DFT results

compound & space group & case & method & remark & result \\
\hline
HfMoS$_2$TeSe & No. 44 & - & DFT (PBEsol) & - & V/N 22.1 Å3/atom \\
Be4CdTe5 & I-4m2 & (100) surface, 8.1 Å film & DFT (PBEsol) & - & γ$_{surf}$ 0.42 J m⁻² \\
RbLiCd$_3$O$_4$ & No. 8 & neutral lithium on the cadmium site (Li$_{\mathrm{Cd}}$) (site 3 of 3), 27-atom cell & PBEsol+D3 & - & total spin moment per cell 1 μB; highest spin moment of any atom 0.329 μB \\
YSi$_2$ & No. 191 & arsenic substituting for silicon (As$_{\mathrm{Si}}$), 6.25% As & BEEF-vdW & - & electronic density of states near the Fermi level (within about 0.4 eV) 0.504 states/eV per atom \\
MnFe$_4$Ni$_{15}$ & No. 123 & - & DFT (PBEsol) & - & electronic density of states near the Fermi level (within about 0.4 eV) 0.850 states/eV per atom; electron spin polarization in an energy window around E$_F$ -42.60 %; highest spin moment of any atom 3.216 μB \\
NaLiTe (010) surface & No. 62 & 9.1 Å film & DFT (PBEsol) & - & γ$_{surf}$ 0.43 J m⁻² \\
MgY2Se3 & I4/mmm & - & HSE12s & - & electronic density of states near the Fermi level (within about 0.2 eV) 0.269 states/eV per atom \\
Hf$_3$TaS$_7$Se & No. 156 & - & BEEF-vdW & doubtful & electronic density of states near the Fermi level (within about 0.4 eV) 0.228 states/eV per atom \\
Zr$_3$Pd$_4$Sb$_4$ & No. 1 & neutral interstitial zirconium (Zr$_{\mathrm{i}}$), 33-atom cell & r2SCAN meta-GGA & - & electronic density of states near the Fermi level (within about 0.4 eV) 0.416 states/eV per atom \\
IrPt2 & - & (10-10) film, about 12 Å thick ({211} on the underlying cubic axes) & HSE06 hybrid DFT & - & work function φ 5.51 eV \\
SrIn$_2$N$_2$ (11$\bar{2}$0) surface & No. 194 & 3.5 Å film & DFT (PBEsol) & - & electron affinity (EA) 2.36 eV \\
Hf$_3$Zr$_2$CN$_4$ & No. 139 & bismuth substituting for zirconium (Bi$_{\mathrm{Zr}}$), 1 in 10 & r2SCAN meta-GGA & doubtful & electronic density of states near the Fermi level (within about 0.4 eV) 0.255 states/eV per atom \\